Computed values

Within hybrid DFT (HSE06), the (0001) facet of CaO6SnTe [P-31c, No. 163] (top layer a half-occupied layer of Ca, then 3 O, from the bulk band edges) is found to have an ionization energy of 6.74 eV.